At the r²SCAN+rVV10 level, the reaction H* + H* → H2(g) (recombinative desorption) at neighbouring atoms of two dimers in one row (Si-H and Ge-H) on hydrogen-covered silicon (001) 2×1 surface (lateral cell area of 2.36 nm²) (remark: this method missed its lab check on barriers) shows a ΔE‡ of 2.01 eV, a reverse activation barrier measured from the adsorbed final state of 0.04 eV and an energetic span of the reaction path, desorption included (largest rise from any state to a later one) of 2.01 eV.

According to ωB97M-V//r²SCAN+rVV10, the etch step (*NH)3SiF + H2O(g) → (*NH)2SiF(OH) + *NH2 (H2O breaking the Si-N back bond; NH in place of three of the site's O neighbours) on silanol-terminated alpha-cristobalite SiO2 (101) surface, 4.9 OH nm⁻², all single silanols (A = 1.63 nm² per surface cell) (remark: r2SCAN+rVV10 missed its lab check on barriers) has an intrinsic barrier from the adsorbed state of 1.61 eV, a saddle-point energy relative to the separated reactants of 0.94 eV and a reverse barrier of 1.00 eV.

According to RPBE//r²SCAN+rVV10, the etch step (*Si)SiBr3 + *Si-Br → *Si-*Si + SiBr4(g), where the two that stay were already bonded before the step (SiBr4 leaving, with a neighbour's Br; once the site has reacted with 2 HBr) on (2×1)-reconstructed Si(100) carrying one Br on every dimer atom (A = 1.18 nm² per surface cell) (remark: r2SCAN+rVV10 missed its lab check on barriers; includes the strain of a crowded layer; its electronic state is in doubt) has a kinetic barrier of -0.10 eV, a reverse reaction barrier with the products still adsorbed of 1.35 eV and an effective barrier including desorption, defined as the largest rise from any state to a later state of 0.00 eV.

At the optB88-vdW//r²SCAN+rVV10 level, the reaction Ru(dmbd)(CO)3 → RuC9H10O3* (in which its C bonds to the surface's N; Ru(dmbd)(CO)3 = tricarbonyl(2,3-dimethylbutadiene)ruthenium) on pristine TiN(100) (slab cell with a surface area of 1.16 nm²) (remark: r2SCAN+rVV10 missed its lab check on barriers) shows a transition-state energy relative to the adsorbed state of 0.72 eV and a ΔE‡ relative to the separated reactants of -0.80 eV.

According to r²SCAN+rVV10, the ligand transfer F* + AlH(CH3)2 → H* + AlF(CH3)2, which hands H to a top Hf atom (originally bonded to 5 F and 3 O) on fluorinated monoclinic HfO2(-111), with 18.3 F per nm² (1.31 nm² cell) (remark: this method missed its lab check on barriers; a lower path may exist; other bonds change too; the starting site has a lower form; the surface is metastable, as it has a lower form) has an intrinsic barrier from the adsorbed state of 1.10 eV, a saddle-point energy relative to the separated reactants of -0.68 eV, a reverse reaction barrier with the products still adsorbed of 1.75 eV and an effective barrier including desorption, defined as the largest rise from any state to a later state of 2.45 eV.

According to HSE06-D3(BJ)//r²SCAN+rVV10, the etch step (*Cl)2(*O)3AlCl → the surface without it + AlCl3(g) (AlCl3 leaving; once the site has reacted with 3 HCl) on bare (0001) face of alpha-phase Al2O3 (A = 1.37 nm² per surface cell) (remark: not checked against measurements; the products lie above the transition state; the saddle covers only part of the step) has a kinetic barrier of 2.48 eV and an effective barrier including desorption, defined as the largest rise from any state to a later state of 6.13 eV.

According to rev-vdW-DF2//r²SCAN+rVV10, the reaction N-H* + Mo(NtBu)2(NMe2)2 → N-Mo(NtBu)2(NMe2)* + HNMe2 (Mo(NtBu)2(NMe2)2 = bis(tert-butylimido)bis(dimethylamido)molybdenum) on a-Si3N4 with 4.3 NH2/nm² and 4.3 NH/nm² (slab cell with a surface area of 2.33 nm²) (remark: r2SCAN+rVV10 missed its lab check on barriers; its edge-sharing tetrahedra may be unusually reactive; one patch of a glass that a learned potential made; the slab has a lower form) has a transition-state energy relative to the adsorbed state of 0.70 eV and a ΔE‡ relative to the separated reactants of -0.23 eV.

At the rev-vdW-DF2//r²SCAN+rVV10 level, the reaction WCl5 → WCl4* + Cl* (dissociative adsorption) on bare Ir(111) (1.02 nm² cell) (remark: r2SCAN+rVV10 missed its lab check on barriers) shows a forward reaction barrier from the adsorbed state of 0.26 eV, a ΔETS with reactants at infinite separation as reference of -2.96 eV and a reverse barrier of 0.35 eV.

At the ωB97M-V//r²SCAN+rVV10 level, the reaction Al(CH3)3(g) + H* → Al(CH3)2* + CH4(g) (exchange with a surface group; the two bonds swap partners) at a surface Si atom at a step's edge on bilayer-stepped 4H-SiC(000-1):H surface (lateral cell area of 2.62 nm²) (remark: not checked against measurements) shows a forward reaction barrier from the adsorbed state of 2.10 eV, a ΔETS with reactants at infinite separation as reference of 1.34 eV, a reverse activation barrier measured from the adsorbed final state of 1.65 eV and an energetic span of the reaction path, desorption included (largest rise from any state to a later one) of 2.10 eV.

According to RPBE//r²SCAN+rVV10, the reaction Al(CH3)3(g) + H* → Al(CH3)2* + CH4(g) (exchange with a surface group; the molecule's C atom bonds to the surface group's H atom, and the rest of the molecule stays on the surface) at a surface N atom on hydrogen-terminated AlN(000-1) surface (0.75 ML H coverage, 1.00 nm² surface cell) (remark: not checked against measurements) has a forward reaction barrier from the adsorbed state of 1.25 eV, a ΔETS with reactants at infinite separation as reference of 0.31 eV and a reverse activation barrier measured from the adsorbed final state of 1.24 eV.

At the HSE06-D3(BJ)//r²SCAN+rVV10 level, the reaction Mo(CO)5* + H2 → Mo(CO)5(H2) (which leaves the surface) on amorphous MoO3 with 4.1 OH per nm² (a model of molybdenum's native oxide), carrying the product of Mo(CO)6 → Mo(CO)5* + CO (slab cell with a surface area of 1.46 nm²) (remark: not checked against measurements; from a constrained structure, not a true saddle; one patch of a glass that a learned potential made; the precursor's own reaction is doubtful) shows a transition-state energy relative to the adsorbed state of 0.43 eV and a ΔE‡ relative to the separated reactants of 0.25 eV.

At the r²SCAN+rVV10 level, the etch step *Nb + *Br → NbBr(g) (the Nb is an adatom, and takes Br from the terrace) on Nb(110) with a terrace Br coverage of 0.8 nm⁻² (A = 1.23 nm² per surface cell) (remark: not checked against measurements; the saddle may be that of another motion) shows a kinetic barrier of 0.44 eV and a reverse reaction barrier with the products still adsorbed of 0.24 eV.